Computed values

[PBEsol on r2SCAN geometries] Hf atom dissolved interstitially in amorphous W4N, relaxed from the largest voids, site-averaged (remark: the same calculation in r2SCAN missed its lab check; a learned potential made the glass; the glass settled further at some sites; single hops understate the barrier to diffusion): lowest barrier for a single hop = 3.20 eV, solution energy at the transition state of the lowest-barrier hop (bulk Hf reference) = 2.90 eV
[RPBE on r2SCAN geometries] an extra Bi atom in amorphous Ru72B28, relaxed from the largest voids, mean over sites (remark: the same calculation in r2SCAN missed its lab check; a learned potential made the glass; some hops end in hardly any well; single hops understate the barrier to diffusion): lowest barrier for a single hop = 2.27 eV